First-principles data

- wurtzite tin carbide, (101̄0) facet, 6.1 Å film, hydrogen-capped: GGA-PBEsol electron affinity 2.33 eV
- ordered Hf₀.₅Zr₀.₅NbO₄ [Pm]: MACE-MPA-0 (machine-learned potential) mean atomic volume 11.4 Å³/atom
- Ge [Ia-3], As substituting for Ge, 1 in 32: GGA-PBEsol substitution energy 0.26 eV
- ordered Hf₀.₅Zr₀.₅SSe [Cm]: r²SCAN+D3(BJ) formation energy from the elements -1.72 eV per atom
- orthorhombic germanium selenide, two-dimensional structure, 1 layer: r²SCAN+rVV10 conduction-band effective mass 0.19 m_0
- PtPdSi [I4̄m2], neutral vacancy on the silicon sublattice, 24-atom cell: GGA-PBE density of states N(E) averaged over approximately E_F ± 0.4 eV 0.271 states/eV per atom
- Ga2PBr, sheet: GGA-PBEsol theoretical band gap 0.00 eV
- In₂Ga₄Se₃S₃ [Cm]: r²SCAN+D3(BJ) mean nearest-neighbour (NN) distance of indium for a coordination number of 4 2.569 Å
- rhombohedral Bi [R-3m], (0001) surface, 7.7 Å film: GGA-PBEsol density of states N(E) averaged over approximately E_F ± 0.2 eV 0.128 states/eV per atom
- MnS (manganese(II) sulfide) [R3̄m], cadmium substitutional on manganese, 1 in 14: r²SCAN net spin magnetic moment per cell 5 Bohr magnetons, largest atomic spin magnetic moment 4.348 Bohr magnetons
- CaZrBi₂ [R3̄m], (112̄0) facet, 4.3 Å film: GGA-PBE average nearest-neighbour interatomic distance 2.981 Å, film thickness t from the outermost nuclear positions 2.792 Å, shortest interatomic distance 2.903 Å
- PdGa₅ [I4/mcm], neutral antisite palladium on the gallium sublattice (9-fold site), 48-atom cell, Ga-rich: MACE-MPA-0 (machine-learned potential) ΔE_f 0.65 eV